At the r²SCAN level, the (01$\bar{1}$1) face of trigonal IrOsRe$_{6}$ in P$\bar{3}$m1 shows a workfunction of 5.09 eV.
At the r²SCAN level, ZnGa5O8 in F-43m shows a transport spin polarisation P$_{t}$ (negative for minority spin) of 0.00 %, a lowest plasma frequency ω$_{p}$ along any direction of 2.99 eV, a largest principal plasma frequency of 2.99 eV, a product of bulk resistivity and electron mean free path of 37.5 10⁻¹⁶ Ω m², a resistivity times electron mean free path along the axis where the product is smallest of 37.5 10⁻¹⁶ Ω m² and a resistivity scaling figure of merit ρ$_{0}$ × λ (worst axis) of 37.5 10⁻¹⁶ Ω m².
According to HSE, Ag$_{3}$BO$_{3}$-I has a calculated min. direct gap of 1.16 eV, a volumetric mass density of 6.27 g/cm³ and a signed distance to the hull of all other phases (positive above) of 73 meV atom⁻¹.
According to r²SCAN, the (10$\bar{1}$0) face of hexagonal ε-NNb has a workfunction of 3.34 eV. Measurements on NNb (phase not stated) find a work function of 3.92 eV.
According to r²SCAN, Sc3SiSe2 in C2/m has a volumetric mass density of 4.32 g/cm³, a signed distance to the hull of all other phases (positive above) of -4 meV atom⁻¹, a cohesive energy (E$_{coh}$) of 5.17 eV per atom and a total DOS at the Fermi energy of 0.33 per eV per atom.
At the r2SCAN+rVV10 level, HfSn2S4 in Pbam shows a shear modulus of 17 GPa and a Young's modulus of 40 GPa.
According to r²SCAN, cubic CaPb$_{3}$S$_{3}$Te in Pm$\bar{3}$m has a volumetric mass density of 6.48 g/cm³, a signed distance to the hull of all other phases (positive above) of 112 meV atom⁻¹ and a cohesive energy (E$_{coh}$) of 3.67 eV per atom.
At the r²SCAN level, orthorhombic LaPtTe in Pnma shows an E$_{form}$ of -1.30 eV per atom.
At the r2SCAN, with independent particles level, orthorhombic B$_{4}$Mn in Pnnm shows a k$_{film}$(365 nm) of 2.22 and an index of refraction of the film at 365 nm of 3.48.
According to r²SCAN, tetragonal Ge$_{5}$Ir$_{3}$Y$_{2}$ in P4mm has a net magnetization of 0.00 μB/atom.
According to r²SCAN, rhombohedral GaLuO$_{3}$ in R$\bar{3}$ has a bulk elastic modulus of 192 GPa.
At the GGA-PBEsol level, the (102) surface of CsIn2SbAs in Pmmn shows an E$_{surf}$ of 0.31 J/m^2.
At the rev-vdW-DF2 level, rhombohedral As$_{2}$Ge$_{2}$Li in R$\bar{3}$m shows an E$_{form}$ of -0.19 eV per atom.
At the r2SCAN, of the electrons alone, at long wavelengths level, scheelite-type GeO$_{4}$Zr shows a linear birefringence of 0.060 and a refractive index of 2.132.
According to r²SCAN, the (20$\bar{1}$) face of thortveitite (O$_{7}$Sc$_{2}$Si$_{2}$) in C2/m has an E$_{surf}$ of 1.12 J/m^2.
According to r²SCAN, K3Na2AlGe2S8 in C2 has a net magnetization of 0.00 μB/atom.
At the r²SCAN level, triclinic F$_{6}$GeHg in P$\bar{1}$ shows a shear modulus of 15 GPa and a Young's modulus of 41 GPa.
At the r²SCAN level, the (100) face of cubic HgTl$_{3}$ in Pm$\bar{3}$m shows an E$_{surf}$ of 0.33 J/m^2.
According to r²SCAN, tetragonal Li$_{3}$PS$_{4}$ in I$\bar{4}$2m has a volumetric mass density of 1.91 g/cm³, a signed distance to the hull of all other phases (positive above) of 10 meV atom⁻¹ and a cohesive energy (E$_{coh}$) of 3.56 eV per atom.
According to r²SCAN, tetragonal AgCu$_{2}$H$_{3}$Pd$_{4}$ in I4mm (spin-orbit: if heavy) has a logarithmic average phonon frequency ω$_{log}$ of 32.6 meV, a London magnetic penetration depth of the defect-free crystal (r2SCAN plus any SOC correction) of 43 nm, a ξ$_{clean}$ (r²SCAN, incl. spin-orbit coupling correction, if any) of 913 nm, a relative spread of the superconducting gap over the Fermi surface (r2SCAN, with any SOC correction) of 164 % and a product λ⟨ω²⟩ of EPC constant and mean square phonon frequency in r2SCAN, with any SOC correction of 965 meV².
At the HSE06+D3 level, orthorhombic HNOSn in Pnma shows a calculated band gap of 2.64 eV.
According to r²SCAN, BaSiI in I41/a has a volume per atom of 40.1 Å³ per atom.
According to HSE, trigonal BGdO$_{5}$Si in P3$_{1}$ has a calculated band gap of 7.10 eV.
According to r²SCAN, rhombohedral CaO$_{2}$Zn in R$\bar{3}$m has a calculated min. direct gap of 3.78 eV.
According to r²SCAN, hexagonal CuLi$_{2}$Sb in P6$_{3}$/mmc has an E$_{form}$ of -0.48 eV per atom.
According to HSE06 with spin-orbit coupling, orthorhombic AlCd$_{3}$CuTe$_{5}$ in C222$_{1}$ has a HSE06 direct–fundamental gap difference including SOC of 0.00 eV and a spin–orbit lowering of the HSE06 gap E$_{g}$ of 0.26 eV.
At the r²SCAN level, trigonal O$_{6}$SrTeZr in P312 shows a largest principal value of the r2SCAN BTE lattice thermal conductivity tensor at 300 K of 6.03 W/(m K).
At the r2SCAN, from the optical spectrum level, monoclinic Ca$_{2}$S$_{5}$Sc$_{4}$Si in P2/m shows an ω$_{p}$,intra of 3.24 eV.
At the phonons at Γ and the response to a field (r2SCAN) level, triclinic LiMoO$_{2}$ in P$\bar{1}$ shows a static dielectric constant used in AMSET of 19.9 and an effective polar optical phonon energy ħω_po of 62 meV.
At the r²SCAN level, monoclinic AuBiInPt in P2$_{1}$/m shows a volumetric mass density of 13.38 g/cm³, a signed distance to the hull of all other phases (positive above) of 154 meV atom⁻¹, a cohesive energy (E$_{coh}$) of 3.63 eV per atom and a total DOS at the Fermi energy of 0.42 per eV per atom.
According to PBEsol, with the gap widened to HSE06's, orthorhombic Al$_{3}$P$_{3}$Si$_{10}$ in Pmm2 (carriers: holes) has an optical dielectric constant ε$_{∞}$ with the gap opened to match HSE06 of 10.1 and a total (electronic + ionic) dielectric constant with the gap shifted to that of HSE06 of 11.0.
At the r2SCAN+U level, CoMn2O3 in P42/mmc shows a calculated min. direct gap of 1.37 eV.